- cadmium sulfide (CdS) (space group P6_3mc), slip by 1/3[1-100] on the (0001) plane, glide set, 3% normal compression of the slip plane, enthalpy-type fault energy at the fixed normal stress this strain produces: LDA on r²SCAN geometries (remark: not checked against measurements) unstable stacking fault energy (relaxed only along the normal) 808 mJ/m², fault energy after the whole slip (relaxed only along the normal) 11.1 mJ/m²
- one Pt atom on free-standing monolayer h-BN with a V_B + 3 O complex (single B vacancy, 3 rim atoms replaced by O): RPBE on r²SCAN+rVV10 geometries (remark: the same calculation in r2SCAN+rVV10 missed its lab check) binding energy (at its deepest site, against the free atom, positive if bound) 1.09 eV, energy relative to the free atom (at the transition state for passing through) 1.13 eV, energy relative to an adatom on the pristine sheet (at its deepest site) -0.06 eV, energy relative to an adatom on the pristine sheet (at the transition state for passing through) 2.16 eV
- the aqueous cleavage of the B-N bond of B(OH)2-NHB(NH2)2 (a cluster model of boron nitride) by HF2⁻, 3 further explicit waters, etchant at 1 mol/L, associative path: LC-ωPBE-D3(BJ)/SMD//B3LYP-D4 (remark: this method missed its lab check) Gibbs energy of the reactant complex relative to the separated reactants (25 °C) 29.7 kJ/mol, Gibbs energy of the first transition state relative to the separated reactants (B-F forms, 25 °C) 63.5 kJ/mol, Gibbs energy of the first intermediate relative to the separated reactants (adduct, 25 °C) 34.9 kJ/mol, Gibbs energy of the second transition state relative to the separated reactants (2 H transfers, 25 °C) 57.0 kJ/mol, Gibbs energy of the second intermediate relative to the separated reactants (adduct, 25 °C) 9.7 kJ/mol, Gibbs energy of the third transition state relative to the separated reactants (B-N breaks, 25 °C) 36.2 kJ/mol
- one Hf atom in Pt(111) (substitutional site, top surface layer): rev-vdW-DF2 (remark: this method missed its lab check on pure metals) substitution energy (Hf taken from solid Hf, Pt returned to solid Pt) -3.95 eV, segregation energy (from the like site 4.6 Å deep, negative if this site is favored) 0.66 eV